Crystal; Symmetry; System; Method; Electronic density of states near the Fermi level (within about 0.2 eV) [states/eV per atom]
CoCu₄Al₅; C2/m, No. 12; (100) slab, 20.0 Å thick film; PBEsol; 0.390
YNi2Zn; Pmma; (001) surface, 6.5 Å film; r2SCAN; 0.592
Ti₅Te₄; I4/m, No. 87; (101) slab, 6.9 Å thick film; vdW-DF3-opt1; 1.103
MgIn2Ga; I-4m2; (110) surface, 8.8 Å film; r²SCAN+D4; 0.435